DFT results

DFT (PBEsol) predicts that MgGeZn2SO3 (Pmm2) (remark: doubtful: the cell and its end members may not have kept one structure) has a ΔE_mix vs. Pmm2 MgGeZn2O4 and Pmm2 MgGeZn2S4 of 32.14 meV/atom.